With TM, we obtain for In-site Ge in In2RuY6 in P31m (1 out of 6) a N(E) within ~0.4 eV of E_F of 1.058 states/eV per atom.

With DFT-HSE06, we obtain for CoNb3C4 in Pm-3m a formation energy from the elements of -0.26 eV/atom.

With rev-vdW-DF2, we obtain for the (111) MgBa2H6 surface in Fm-3m (9.2 Å slab) an electron affinity χ of 1.55 eV.

With OFR2, we obtain for K-site Ba in potassium hexafluorotechnetate(IV) in P-3 (1 out of 6) (remark: doubtful: the average over energy may be far from the value at the Fermi level itself, and can even change the other way) a N(E) within ~0.4 eV of E_F of 0.921 states/eV per atom.